{"compound": "rutile TiO2", "space_group": "P42/mnm", "system": "Os on Ti's site, net spin 1 μB at charge +3 and 2 μB at charge +2", "method": "HISS", "remark": "depends on the cell's size; such values missed their lab check", "vertical emission energy for radiative electron capture at charge state +3 [eV]": 2.02, "vertical absorption energy for exciting an electron from the defect at charge +2 to the conduction band [eV]": 3.75}
{"compound": "rock-salt MgO", "system": "titanium substitutional on magnesium (Ti_Mg), total magnetic moment 1 μB for q = +1 and 2 μB for q = 0", "method": "hybrid DFT (HSE06)", "remark": "such energies were too low in their lab check", "vertical emission energy for radiative electron capture at charge state +1 [eV]": 0.27, "vertical absorption energy for exciting an electron from the defect at charge 0 to the conduction band [eV]": 2.89, "vertical optical emission energy, defect to valence band, charge 0 before capture [eV]": 3.65, "E_abs for hole photoemission to the valence band from q = +1 (vertical) [eV]": 6.27}
{"compound": "w-AlN", "system": "beryllium substitutional on aluminum neighboring a missing nitrogen atom (Be_Al–v_N), total magnetic moment 1 μB for q = +1 and 0 μB for q = 0", "method": "DFT (r2SCAN)", "remark": "such energies were too low in their lab check", "vertical emission energy for radiative electron capture at charge state +1 [eV]": 2.52, "vertical absorption energy for exciting an electron from the defect at charge 0 to the conduction band [eV]": 4.70, "vertical optical emission energy, defect to valence band, charge 0 before capture [eV]": 0.21, "E_abs for hole photoemission to the valence band from q = +1 (vertical) [eV]": 2.38}
{"compound": "GaInO4Zn", "space_group": "P2/m, No. 10", "system": "tin substitutional on gallium neighboring a missing gallium atom (Sn_Ga–v_Ga), no cation disorder, net spin moment 1 μB in charge state +1 and 2 μB in charge state 0, charge state +1 being a metastable configuration", "method": "DD-r2SCAN", "remark": "may be a broken-symmetry spin state; one charge is never the lowest (negative U); the spin is unsure; such values missed their lab check", "vertical emission energy for radiative electron capture at charge state +1 [eV]": 1.57, "vertical absorption energy for exciting an electron from the defect at charge 0 to the conduction band [eV]": 3.86, "vertical optical emission energy, defect to valence band, charge 0 before capture [eV]": 0.22, "E_abs for hole photoemission to the valence band from q = +1 (vertical) [eV]": 2.52}